First-principles data

Formula & Space group & Method & Remark & Atomic volume [Å³/atom] \\
\hline
MgZn2O3 & C2221 & PBEsol & - & 11.8 \\
Co4 Mn2 Ta1 V1 & P4/mmm, #123 & PBEsol & - & 12.0 \\
Cl2 F1 Rb1 & Cm, #8 & r²SCAN & - & 31.4 \\
Al1 Co1 Cu2 & C2/m, #12 & r²SCAN & - & 11.8 \\
Nb1 Ti1 & P4/nmm, #129 & PET-OMAD-S (machine-learned potential) & - & 17.0 \\
BaSrRu2O6 & Imm2 & SCAN & doubtful & 12.4 \\
Al3 Mg1 Pd4 & Im$\bar{3}$m, #229 & PET-OMAD-S (machine-learned potential) & - & 14.3 \\
Ge2 Pt1 Se2 Te2 & C2/m, #12 & HSE06+D3 & - & 25.6 \\
LaAuZn2Ge & I4mm & r²SCAN & - & 20.2 \\
Cr9 W4 & R$\bar{3}$m, #166 & PET-OMat-S (machine-learned potential) & - & 13.1 \\
Al12 Ti1 & Im$\bar{3}$, #204 & PET-OMat-S (machine-learned potential) & - & 17.1 \\
V2Al3 & P4132 & r²SCAN+rVV10 & - & 14.8 \\